Computed values

According to DFT (PBEsol), the Ti$_{4}$Mo (010) surface (space group P2$_{1}$/m) (6.5 Å film) has an E$_{surf}$ of 2.11 J m⁻². At the PBEsol+SOC level, FeMoO4Cl (space group P4/nmm) (remark: not the ground state) shows a maximum site-projected spin moment of 3.876 μ_B and a maximum absolute local orbital moment of 0.011 μ_B. At the hybrid DFT (HSE06) level, CdCo$_{2}$F$_{6}$ (space group P-31m) shows a magnetization M of 0.67 Bohr magnetons per atom. At the DFT (r2SCAN) level, Te substituting for In in wurtzite InSb (space group P63mc) (5.56% Te) (remark: doubtful: the moment doesn't fit the electron count, so bands are partly filled on this k-mesh) shows a calculated gap between the highest occupied and lowest unoccupied levels of 0.000 eV. According to hybrid DFT (HSE06), a neutral F vacancy (site 3 of 3) in K3Cu2F7 (space group I4/mmm) (24-atom cell, from the pure elements) (remark: doubtful: it includes the strain energy of another functional's geometry) has a formation enthalpy of 3.89 eV. According to evGW0@r2SCAN, neutral $\mathrm{Hg_{Se}}$ in Na$_{2}$HgSe$_{2}$ (space group I4/mmm) (25-atom cell) has a calculated widest band gap in the vicinity of the Fermi level of 2.030 eV and a calculated gap between the highest occupied and lowest unoccupied levels of 2.030 eV. According to r2SCAN+SOC, Pd$_{3}$S$_{2}$ (space group R32) has a DOS near E$_{F}$ (about ±0.2 eV) of 0.363 states/eV per atom. At the DFT (r2SCAN) level, neutral $\mathrm{Ge_{Au}}$ (next to 11 Au and 1 Ge) in Au$_{8}$Ge (space group I4/mmm) (27-atom cell) shows an avg. 1NN radial relaxation around the defect (+ outward, − inward) of -0.007 angstrom and a displacement d$_{max}$ of the most displaced host atom of 0.182 angstrom. At the DFT (r2SCAN) level, NiGe (space group P6/mmm) shows a calculated band gap of 0.00 eV. At the DFT (r2SCAN) level, Mn substituting for Ag in AgAlSiSe4 (space group I-4) (1 in 5) shows an energy of substitution of 0.32 eV. At the DFT (r2SCAN) level, the ordered Ga$_{0.25}$Al$_{0.75}$As$_{0.25}$Sb$_{0.75}$ (11-20) surface (space group P3m1) (4.3 Å film) shows an E$_{vac}$ − E$_{VBM}$ of 5.59 eV. At the PET-MAD-S 1.6 (machine-learned potential) level, $\mathrm{Ag_{Si}}$ in stannite-type Cu$_{2}$ZnSiTe$_{4}$ (1 in 5) shows an energy of substitution of 0.55 eV. At the MACE-MPA-0 (machine-learned potential) level, Co$_{3}$RuNi$_{4}$Si$_{4}$ (space group Pm) shows an aggregate shear-wave velocity V$_{S}$ of 2.884 km s⁻¹ and a θ$_{D}$ from elastic constants of 431.2 K. At the r2SCAN+SOC level, the WRh$_{2}$ (001) surface (space group I4$_{1}$/amd) (11.5 Å film) (remark: doubtful: it includes the strain energy of another functional's geometry) shows an E$_{surf}$ of 3.34 J m⁻². According to DFT (r2SCAN), neutral $\mathrm{Hf_{i}}$ in Li$_{2}$CaHfF$_{8}$ (space group I-4) (24-atom cell) has a calculated widest band gap in the vicinity of the Fermi level of 3.964 eV and a calculated gap between the highest occupied and lowest unoccupied levels of 1.038 eV. At the DFT (LDA) level, a neutral In vacancy in YScInN3 (space group Imm2) (30-atom cell, from the pure elements) (remark: doubtful: it includes the strain energy of another functional's geometry) shows a formation enthalpy of 5.13 eV. According to hybrid DFT (HSE06), the Sc$_{2}$Se (100) surface (space group Pnma) (3.6 Å film) has an E$_{vac}$ − E$_{VBM}$ of 3.49 eV. At the hybrid DFT (HSE06) level, the (010) surface of In4GaAs3Sb2 (space group Cm) (8.7 Å film) shows an E$_{vac}$ − E$_{VBM}$ of 5.12 eV. According to DFT (PBEsol), $\mathrm{W_{Ta}}$ (14-fold site) in Ta$_{6}$MnAl$_{6}$ (space group R-3m) (1 in 24) (remark: not the ground state) has an energy of substitution of 0.28 eV. At the DFT (LDA) level, $\mathrm{Sb_{Pb}}$ in MgPbBr$_{4}$ (space group P2/m) (1 in 4) shows a total spin moment per cell of 0.998 μ_B and a maximum site-projected spin moment of 0.253 μ_B. According to DFT (PBEsol), the Rh$_{2}$Pt (110) surface (space group I4/mmm) (9.5 Å film) has a workfunction of 5.40 eV. According to r2SCAN+rVV10, Zn substituting for Au (site 1 of 3) in ScAu3O6 (space group P-1) (1 in 9) has an energy of substitution of -1.51 eV. At the r2SCAN+D4 level, a neutral As vacancy (site 2 of 4) in In6NPAs4 (space group Pm) (24-atom cell) shows a calculated gap between the highest occupied and lowest unoccupied levels of 0.000 eV. According to DFT (r2SCAN), neutral $\mathrm{V_{Co}}$ (site 1 of 2) in MgCo (space group Fd-3m) (24-atom cell, Co-rich) has a formation enthalpy of 1.06 eV.